| compound | symmetry | case | theory | maximum PF/τ at room temperature [×10¹⁰ W/(m K² s)] | maximum PF/τ at 600 K [×10¹⁰ W/(m K² s)] | maximum PF/τ at 900 K [×10¹⁰ W/(m K² s)] |
|---|---|---|---|---|---|---|
| orthorhombic BaYAgS3 | Cmcm | free holes | r²SCAN + spin-orbit coupling | 9.1 | 24 | 36 |